Calculated properties

According to r2SCAN+U, Fe2Ti2O7 (space group P-1) has a maximum atomic magnetic moment μ_max of 3.98 Bohr magnetons, a magnetization of 0.00 T and an energy gain of the FM state over the most stable alternative spin configuration of -17 meV per magnetic atom.
According to r²SCAN, HfSiO4 (space group Cmmm) has a bulk modulus K of 266 GPa.
According to r²SCAN, the (001) surface of TlTiTaO5 (space group Pnma) has a VBM depth below vacuum of 6.0 eV.
According to r2SCAN+U+rVV10, the (10-10) surface of CrI3 (space group P63/mcm) has a VBM depth below vacuum of 6.1 eV.
When Sb (R-3m) is measured, the bulk modulus is 39.7 GPa. At the r2SCAN+rVV10 level, bcc Sb shows a bulk modulus K of 67 GPa.
According to AMSET (on r2SCAN's bands), CdSbS2Cl (space group Pnma) has an electron mobility in the photodiode of 25.3 cm² V⁻¹ s⁻¹ and a hole drift mobility in the photodiode of 2.9 cm² V⁻¹ s⁻¹.
At the r²SCAN level, NpPu6O12 (space group R-3) shows an E_form of -3.5 eV per atom.
According to DD-r2SCANH, K2MgO2 (space group Ibam) has a theoretical bandgap of 6.2 eV.
According to r2SCAN, with independent particles, Ti3W (space group P21/m) has an imaginary refractive index k of the film at 193 nm of 2.22, a Re(ñ) of the film at 193 nm of 0.87 and a layer thickness d (OD = 3, λ = 193 nm) of 51 nm.
According to r2SCAN+U, SrAu2O4 (space group I41/a) has a bulk modulus K of 109 GPa.
At the r2SCAN+U level, Zn2VO4 (space group Imma) shows a theoretical bandgap of 1.3 eV.
At the r²SCAN level, the (10-10) surface of Zr6CuBi2 (space group P-62m) shows a surface energy σ of 1.4 J/m^2.
At the r²SCAN level, LiBaP (space group P-6m2) shows an atomic volume of 25 Å³ per atom.
Experimentally, MgSiN2 (Pna21) has a thermal conductivity of 21.9 W/(m K) (ceramic). At the Boltzmann equation in r2SCAN level, orthorhombic MgSiN2 (space group Pna21) shows an off-diagonal share of the lattice thermal conductivity at 300 K from r2SCAN Boltzmann transport of 0.53 %, a max/min LTC anisotropy at 300 K (DFT-r2SCAN + BTE) of 1.13, a 300 K lattice thermal conductivity (LTC) in the lowest-κ direction from r2SCAN Boltzmann transport calculations of 53.65 W/mK, a mean relative phonon linewidth at 300 K (r2SCAN) of 0.4 % and an orientationally averaged κ_lat at 300 K from r2SCAN of 58.3 W/mK.
According to PBEsol, Tm3Sb (space group P42/n) has a modulus of elasticity in shear of 32 GPa and a modulus of elasticity of 82 GPa.
According to r²SCAN, Ba3CaGe3 (space group Cmcm) has a magnetization M of 0.0 μB per atom.
At the r²SCAN level, BiCdO2Cl (space group P21/m) shows an optical permittivity ε_opt of 4.43.
At the evGW0 from r2SCAN level, ScAl3N4 (space group Cm) shows a minimum direct band gap (evGW0) of 5.76 eV.
At the B3LYP level, AgCd2AlO4 (space group Pmn21) shows an atomic volume of 15 Å³ per atom.
At the G0W0 from r2SCAN level, SbTe2 (space group P-3m1) shows a G0W0 quasiparticle lifetime of electrons 2 eV above the Fermi level of 13.1 fs, an inelastic mean free path (IMFP) of 2 eV electrons from G₀W₀ of 6.8 nm, an inelastic mean free path (IMFP) of 5 eV electrons from G₀W₀ of 2.1 nm, a quasihole lifetime at 2 eV from one-shot GW of 2.7 fs and an inelastic scattering length of holes at 2 eV in the G0W0 approximation of 2.1 nm.
At the HSE06 level, ordered Mg0.5Hg0.5Te (space group I-42d) shows a magnetization M of 0.0 μB per atom.
At the r²SCAN level, the (1 0 0) surface of RhCd2Pb (space group Fm-3m) (remark: perhaps lowered by a distortion) shows a surface energy σ of 0.2 J/m^2.
At the r²SCAN level, the (11-23) surface of Ta2MnAl3 (space group R-3m) shows an electron work function of 4.4 eV.
At the r²SCAN level, Mg2GaSbN4 (space group Pc) (temperature: 300, grain: 20) shows a r2SCAN Boltzmann-transport lattice thermal conductivity κ_l along the best-conducting direction at 300 K of 52.94 W/mK, an isotope-pure κ_ph at T = 300 K, averaged over directions (BTE, r2SCAN) of 51.61 W/mK, a Γ_4ph/Γ_total of heat-carrying phonons at 300 K (r2SCAN, BTE) of 2.4 %, a phonon MFP at 50% of cumulative κ_L at 300 K from the Boltzmann transport equation with r2SCAN of 331.4 nm, a phononic thermal conductivity κ_ph parallel to the crystallographic a axis at 300 K from the BTE at the r2SCAN level of 47.87 W/mK and a lattice thermal conductivity along the b axis at 300 K (BTE, r2SCAN) of 49.18 W/mK.